First-principles data

With r²SCAN+rVV10, we obtain for antimonene monolayer supported on Au(110) an ideal work of separation (unrelaxed) of 1.088 J m-2, an out-of-plane spacing between the 2D layer and the electrode of 2.36 Å, a WF of the contact of 5.062 eV and a shift of the vacuum level caused by the 2D overlayer of -0.803 eV.

With r²SCAN with HSE06 band edges, we obtain for a VPt$_3$/ZnO(0001) Schottky contact (remark: this method failed its lab check) a Schottky barrier to the conduction band of -1.17 eV and a Schottky barrier to the valence band of 3.67 eV.

Calculations on a Hf(0001)/Hf-terminated HfB$_2$(0001) stack with r²SCAN+rVV10 yield a W$_{sep}$ of 4.20 J m-2, a min(W$_{sep}$, 2γ_metal) of 4.20 J m-2, a wetting angle of 20 ° and a vertical distance across the interface of 2.72 Å.

With r²SCAN with HSE06 band edges, we obtain for Ni2In on GaSb(001) (remark: this method failed its lab check) a Schottky barrier to the conduction band of 0.34 eV and a Schottky barrier to the valence band of 0.20 eV.

With HSE06 with r²SCAN's spin-orbit shift, we obtain for 1L-MoTeS/1L-PdS$_2$ a calculated energy gap of PdS$_2$ of 2.214 eV and a calculated energy gap of MoTeS of 1.490 eV.

With r²SCAN with HSE06 band edges, we obtain for a NiSi/Si(110) Schottky contact, with C segregation (remark: this method failed its lab check) a Schottky barrier to the conduction band of 0.51 eV and a Schottky barrier to the valence band of 0.61 eV.

With r²SCAN with HSE06 band edges, we obtain for a La$_2$Sb/GaSb(001) Schottky contact (remark: this method failed its lab check) a Schottky barrier to the conduction band of 0.17 eV and a Schottky barrier to the valence band of 0.37 eV.

Calculations on trigonal Ca(OH)$_2$(0001) deposited on fcc Rh(111) with r²SCAN+rVV10 (remark: this method missed its lab check) yield a film electronic permittivity (out-of-plane) of 2.49.

Calculations on chalcopyrite MgGeAs$_2$(001) grown on tetragonal CdSnP$_2$(100), fit 3 with r²SCAN+rVV10 with dielectric-dependent hybrid r²SCAN band edges (remark: not checked against measurements) yield a ΔE$_v$ (MgGeAs$_2$ relative to CdSnP$_2$) of 0.15 eV and a ΔE$_c$ (MgGeAs$_2$ relative to CdSnP$_2$) of 0.54 eV.

Calculations on largely disordered BeW on amorphous ZrO2 with 2 O/nm² between them with r2SCAN (remark: a learned potential made the glass) yield a vacuum work function of the electrode cleaved from the insulator of 4.751 eV and a work of separation W$_{sep}$ without relaxation of 2.897 J m-2.

With r²SCAN+rVV10 with HSE06 band edges, we obtain for cubic SrSe(100) grown on tetragonal AlInP$_2$(100) [zincblende (110)] a ΔE$_v$ (SrSe relative to AlInP$_2$) of -0.36 eV and a ΔE$_c$ (SrSe relative to AlInP$_2$) of 0.40 eV.

With r2SCAN, we obtain for crystalline Ir$_3$Ru/Al$_2$O$_3$ (remark: a learned potential made the glass; this method failed its lab check) an eWF of 5.283 eV.

With r²SCAN+rVV10 with HSE06 band edges, we obtain for cubic SrZrO$_3$(110) grown on tetragonal AlGaAs$_2$(100) [zincblende (110)] a ΔE$_v$ (SrZrO$_3$ relative to AlGaAs$_2$) of -3.14 eV and a ΔE$_c$ (SrZrO$_3$ relative to AlGaAs$_2$) of -0.04 eV.

Calculations on platinum substitution for titanium at the TiSi(001)/Si(111) interface (1.95×10¹⁴ per cm²) with HSE06 (remark: another sort of site lies lower; an idealized interface; the same calculation in r2SCAN failed its lab check) yield a ΔΦ$_{Bn}$ (doped − undoped) of 0.45 eV.

With r2SCAN, we obtain for crystalline Cu$_3$Ir/Al$_2$O$_3$, with 7 O/nm² at the interface (remark: a learned potential made the glass; this method failed its lab check) an eWF of 6.316 eV.

With r²SCAN+rVV10, we obtain for antiperovskite Ti$_3$InN(111) deposited on trigonal SrGeTeO$_6$(0001) (remark: this method failed a lab check: work of separation) a W$_{sep}$ of 0.41 J m-2.